First-principles data

r2SCAN+rVV10 gives the chromium tantalum sulfide CrTaS₄ [P2/m] a magnetic moment of 0.00 μB/atom.
r2SCAN with HSE06 band edges gives Si on Sb's site in BiSnSbO6 [P-31c] (remark: further charges may be stable) a N_unpaired (q = 0) of 1 and a N_unpaired (q = -1) of 0.00.